{"compound": "ordered K0.5Li0.5C", "space_group": "Pnma", "method": "r2SCAN+rVV10", "bulk modulus K [GPa]": 34}
{"compound": "lithium calcium phosphate", "space_group": "P31c", "method": "r2SCAN, of the electrons alone, at long wavelengths", "birefringence Δn": 0.005, "refr. index": 1.633}
{"compound": "W3B2", "space_group": "C2/m", "method": "DFT (r2SCAN)", "bulk modulus K [GPa]": 324}
{"compound": "La2RuN3", "space_group": "C2/c", "system": "(041) surface", "method": "r2SCAN+rVV10", "workfunction [eV]": 3.2}
{"compound": "Mn2TiO6", "space_group": "P-31m", "method": "DFT (r2SCAN)", "atomic volume [Å3/atom]": 11}
{"compound": "HfNbC2", "space_group": "P6_3/mmc", "method": "DFT (r2SCAN)", "ρ [g/cm³]": 10.22, "E_compound − E_competing phases [meV/atom]": 92, "E_coh [eV per atom]": 7.79, "Fermi-level density of states [per eV per atom]": 0.29}
{"compound": "Cs2Ni2W3O12", "space_group": "P213", "method": "r2SCAN+U", "computed energy gap [eV]": 4.5}
{"compound": "Tl2Hg2ZnS4", "space_group": "C2/c", "method": "r2SCAN+rVV10", "computed lowest direct bandgap [eV]": 2.04}
{"compound": "VWReS6", "space_group": "P6_3/m", "method": "r2SCAN+rVV10", "bulk modulus K [GPa]": 55}
{"compound": "CuAu3Ga4Al4", "space_group": "P-43m", "method": "DFT (r2SCAN)", "atomic volume [Å3/atom]": 18}
{"compound": "Dy2Mn2BeB7", "space_group": "Pmc21", "method": "r2SCAN, harmonic", "lowest Γ-point optical phonon frequency (r2SCAN, negative if imaginary) [cm⁻¹]": 112, "frequency of the top phonon branch at Γ at the r2SCAN level, ignoring LO-TO splitting [cm⁻¹]": 883, "r2SCAN frequency of the softest cell-doubling mode (imaginary shown as negative) [cm⁻¹]": 68, "r2SCAN imaginary soft-mode frequency (most negative value, 0 if none) [cm⁻¹]": 0, "maximum phonon energy ħω_max (r²SCAN) [cm⁻¹]": 887, "r2SCAN phonon frequency averaged over all modes [cm⁻¹]": 464}
{"compound": "Bi2(SeO3)2(SeO4)", "space_group": "C2/c", "method": "a calculation of effective masses (r2SCAN on HSE06's structure, without spin-orbit coupling)", "energy separation to the next band at the valence band maximum [eV]": 0.09}
{"compound": "Be2(NH3)B4N4F4", "space_group": "P3", "method": "r2SCAN+rVV10", "net spin moment [μB/atom]": 0.0}
{"compound": "InI3", "space_group": "P21/c", "method": "DFT (r2SCAN)", "bulk modulus K [GPa]": 5}
{"compound": "aluminum antimonide", "method": "fully quasi-harmonic phonons in HSE06 (with r2SCAN's k-mesh correction)", "full-QHA orientation-averaged linear expansion coefficient αL at 300 K with the HSE06 hybrid functional [ppm/°C]": 4.3, "measured": "linear thermal expansion coefficient = 4.2 10⁻⁶/K (sphalerite, 300 K)"}
{"compound": "MnPo", "space_group": "P63/mmc", "method": "hybrid DFT (HSE06)", "computed energy gap [eV]": 1.1}
{"compound": "MnRu4Ga2Ge6", "space_group": "I4122", "method": "DFT (r2SCAN)", "ΔEf [eV per atom]": -0.3}
{"compound": "Ca2MgTe3", "space_group": "P-3m1", "method": "G₀W₀@r2SCAN (with r2SCAN's spin-orbit coupling added)", "computed direct bandgap Eg,dir (G0W0 with SOC) [eV]": 3.89, "computed difference between the direct and fundamental band gaps (G0W0+SOC) [eV]": 0.85}
{"compound": "ScTiAu4(111) surface", "space_group": "P4/mmm", "method": "DFT (r2SCAN)", "surface energy [J/m2]": 1.4}
{"compound": "Cs5SnP3", "space_group": "P2_1/c", "method": "r2SCAN+rVV10", "bulk modulus K [GPa]": 19}
{"compound": "Ca2Cu", "space_group": "Pnma", "method": "r2SCAN+rVV10", "atomic volume [Å3/atom]": 30}
{"compound": "tetragonal bismuthyl chloride", "system": "temperature: 300, mass of: Cl, mass: 126.9", "method": "Boltzmann equation in r2SCAN+rVV10, with Cl's mass set to 126.9", "coherence fraction κC/(κP + κC) at 300 K from r2SCAN BTE calculations with one element's mass modified [%]": 4.00, "four-phonon scattering fraction for heat-carrying modes at 300 K from the Boltzmann transport equation with r2SCAN and an altered atomic mass for one element [%]": 16.0, "phonon mean free path at 50% cumulative lattice thermal conductivity at 300 K (BTE, r2SCAN, one element's mass changed) [nm]": 22.2, "r2SCAN phonon thermal conductivity in the a direction at 300 K from Boltzmann transport theory with one element's mass artificially altered [W/(m·K)]": 5.25, "r2SCAN lattice thermal conductivity κ_lat in the b direction at 300 K from the Boltzmann transport equation with one element's mass altered [W/(m·K)]": 5.25, "κph ∥ c (300 K, phonon BTE, DFT-r2SCAN, modified mass for one element) [W/(m·K)]": 1.16}
{"compound": "Ga4V2O11", "space_group": "P21/c", "method": "DFT (r2SCAN)", "ΔEf [eV per atom]": -2.2}
{"compound": "Ti5V2MnFe16Si8", "space_group": "I4/mmm", "method": "DFT (r2SCAN)", "computed energy gap [eV]": 0.0}